According to DFT (r2SCAN), Rb2AlF5 [P4/mmm] has a nearest-neighbour Al–F distance of 1.79 angstrom and a nearest-neighbour Rb–F distance of 2.91 angstrom.
At the DFT (r2SCAN) level, CaScNi$_{2}$Al$_{4}$ [Amm2] shows a nearest-neighbour Ni–Al distance of 2.42 angstrom, a nearest-neighbour Sc–Ni distance of 2.67 angstrom and a nearest-neighbour Ca–Ni distance of 2.71 angstrom.
According to DFT (r2SCAN), Zr$_{4}$NbFe$_{5}$ [P4/mmm] has a nearest-neighbour Nb–Fe distance of 2.66 angstrom and a nearest-neighbour Zr–Fe distance of 2.73 angstrom.
According to DFT (r2SCAN), Ba$_{2}$PoF$_{8}$ [Imm2] has a nearest-neighbour Po–F distance of 2.12 angstrom and a nearest-neighbour Ba–F distance of 2.63 angstrom.
According to DFT (r2SCAN), ZrPd$_{5}$Zn [P4/mmm] has a nearest-neighbour Pd–Zn distance of 2.53 angstrom, a first-neighbor distance r(Pd–Pd) of 2.80 angstrom and a nearest-neighbour Zr–Pd distance of 2.80 angstrom.
According to DFT (r2SCAN), metascolecite (CaAl$_{2}$Si$_{3}$O$_{10}$·2H$_{2}$O) has a nearest-neighbour H–O distance of 0.97 angstrom, a nearest-neighbour Si–O distance of 1.61 angstrom, a nearest-neighbour Al–O distance of 1.74 angstrom and a nearest-neighbour Ca–O distance of 2.29 angstrom.
According to DFT (r2SCAN), Pd$_{2}$InAl [P4/mmm] has a nearest-neighbour Pd–Al distance of 2.62 angstrom and a nearest-neighbour Pd–In distance of 2.89 angstrom.
At the r2SCAN+rVV10 level, Na$_{2}$CePuSe$_{4}$ [P2/m] shows a nearest-neighbour Pu–Se distance of 2.93 angstrom, a nearest-neighbour Ce–Se distance of 2.97 angstrom and a nearest-neighbour Na–Se distance of 3.02 angstrom.
According to DFT (r2SCAN), YHfSbO6 [P-31c] has a nearest-neighbour Sb–O distance of 1.99 angstrom, a nearest-neighbour Hf–O distance of 2.09 angstrom and a nearest-neighbour Y–O distance of 2.31 angstrom.
According to DFT (r2SCAN), Ca$_{8}$MgGa$_{2}$ [Immm] has a nearest-neighbour Ca–Ga distance of 3.22 angstrom, a first-neighbor distance r(Ca–Ca) of 3.23 angstrom and a nearest-neighbour Ca–Mg distance of 3.44 angstrom.
At the DFT (r2SCAN) level, Ni$_{2}$PtSe$_{4}$ [Fd-3m] shows a nearest-neighbour Ni–Se distance of 2.41 angstrom and a nearest-neighbour Pt–Se distance of 2.43 angstrom.
According to r2SCAN+rVV10, Fr$_{2}$SiSb$_{2}$ [Ibam] has a nearest-neighbour Si–Sb distance of 2.61 angstrom and a nearest-neighbour Fr–Sb distance of 3.88 angstrom.
At the r2SCAN+rVV10 level, BaCa$_{2}$Se$_{3}$ [P-3m1] shows a nearest-neighbour Ca–Se distance of 3.00 angstrom and a nearest-neighbour Ba–Se distance of 3.23 angstrom.
At the DFT (r2SCAN) level, YNiAu [C2/m] shows a first-neighbor distance r(Ni–Ni) of 2.29 angstrom, a nearest-neighbour Ni–Au distance of 2.57 angstrom and a nearest-neighbour Y–Ni distance of 2.86 angstrom.
According to DFT (r2SCAN), Zr2Zn2Ga [Cmmm] has a first-neighbor distance r(Zn–Zn) of 2.48 angstrom, a nearest-neighbour Zn–Ga distance of 2.63 angstrom and a nearest-neighbour Zr–Zn distance of 2.86 angstrom.
According to r2SCAN+U, CaPaMo2O8 [I-4] has a nearest-neighbour Mo–O distance of 1.86 angstrom, a nearest-neighbour Pa–O distance of 2.21 angstrom and a nearest-neighbour Ca–O distance of 2.34 angstrom.
According to r2SCAN+U, Cu$_{2}$MnPaO$_{6}$ [P1] has a nearest-neighbour Mn–O distance of 1.89 angstrom, a nearest-neighbour Cu–O distance of 1.92 angstrom and a nearest-neighbour Pa–O distance of 2.11 angstrom.
According to r2SCAN+rVV10, C$_{14}$H$_{15}$N$_{3}$OS [P2$_{1}$] has a nearest-neighbour C–H distance of 1.08 angstrom, a nearest-neighbour C–O distance of 1.24 angstrom, a nearest-neighbour C–N distance of 1.34 angstrom, a first-neighbor distance r(C–C) of 1.37 angstrom and a nearest-neighbour C–S distance of 1.71 angstrom.
At the DFT (r2SCAN) level, SrCu$_{2}$Zn$_{5}$ [Immm] shows a nearest-neighbour Cu–Zn distance of 2.37 angstrom and a nearest-neighbour Sr–Cu distance of 3.17 angstrom.
At the r2SCAN+U+rVV10 level, Fr3Mn2I8 [R-3m] shows a nearest-neighbour Mn–I distance of 2.65 angstrom and a nearest-neighbour Fr–I distance of 3.77 angstrom.
According to r2SCAN+rVV10, NaTlIn$_{2}$Br$_{8}$ [R32] has a nearest-neighbour In–Br distance of 2.51 angstrom, a nearest-neighbour Na–Br distance of 3.01 angstrom and a nearest-neighbour Tl–Br distance of 3.77 angstrom.
At the DFT (r2SCAN) level, Ti$_{3}$Sb [I4/mcm] shows a first-neighbor distance r(Ti–Ti) of 2.62 angstrom and a nearest-neighbour Ti–Sb distance of 2.75 angstrom.
According to r2SCAN+U, NaMnCm$_{3}$Ti$_{3}$O$_{12}$ [P1] has a nearest-neighbour Ti–O distance of 1.84 angstrom, a nearest-neighbour Mn–O distance of 2.08 angstrom, a nearest-neighbour Na–O distance of 2.29 angstrom and a nearest-neighbour distance d(Cm–O) of 2.31 angstrom.
At the DFT (r2SCAN) level, ZnIn [P21/m] shows a first-neighbor distance r(Zn–Zn) of 2.56 angstrom and a nearest-neighbour Zn–In distance of 2.68 angstrom.
At the r2SCAN+rVV10 level, SrPdNpSe$_{3}$ [P2$_{1}$/m] shows a nearest-neighbour Pd–Se distance of 2.51 angstrom, a nearest-neighbour Np–Se distance of 2.78 angstrom and a nearest-neighbour Sr–Se distance of 3.14 angstrom.
According to DFT (r2SCAN), Ba$_{3}$AlF$_{9}$ [Pnma] has a nearest-neighbour Al–F distance of 1.78 angstrom and a nearest-neighbour Ba–F distance of 2.51 angstrom.
According to DFT (r2SCAN), TaNb$_{4}$W$_{4}$ [I4/mmm] has a first-neighbor distance r(W–W) of 2.76 angstrom, a nearest-neighbour Nb–W distance of 2.77 angstrom and a nearest-neighbour Ta–W distance of 2.83 angstrom.
According to DFT (r2SCAN), Cu2AgZn2 [P4/mbm] has a nearest-neighbour Cu–Zn distance of 2.46 angstrom and a first-neighbor distance r(Ag–Ag) of 2.74 angstrom.
According to r2SCAN+rVV10, KAgLaCl$_{5}$ [C2/c] has a nearest-neighbour Ag–Cl distance of 2.56 angstrom, a nearest-neighbour La–Cl distance of 2.76 angstrom and a nearest-neighbour K–Cl distance of 3.04 angstrom.
At the DFT (r2SCAN) level, HfMnSi2 [Pbam] shows a first-neighbor distance r(Si–Si) of 2.35 angstrom, a nearest-neighbour Mn–Si distance of 2.36 angstrom and a nearest-neighbour Hf–Si distance of 2.69 angstrom.
According to DFT (r2SCAN), RhIrAl$_{4}$ [C2/m] has a first-neighbor distance r(Al–Al) of 2.60 angstrom, a nearest-neighbour Ir–Al distance of 2.64 angstrom and a nearest-neighbour Rh–Al distance of 2.64 angstrom.
According to DFT (r2SCAN), Ti$_{6}$TaBi [Amm2] has a first-neighbor distance r(Ti–Ti) of 2.73 angstrom, a nearest-neighbour Ti–Ta distance of 2.76 angstrom and a nearest-neighbour Ti–Bi distance of 2.89 angstrom.